Computed values

Task: estimate the HSE result for cubic double perovskite strontium aluminum niobate (+1.5% biaxial strain in the (111) plane) (remark: doubtful: the result may have an error that comes from the set-up or the analysis).
Answer: mean electron effective mass 0.90 m_e

Task: estimate the MGGAC result for thortveitite (scandium pyrosilicate) (space group No. 12) (at 3 GPa).
Answer: mean electron effective mass 1.87 m_e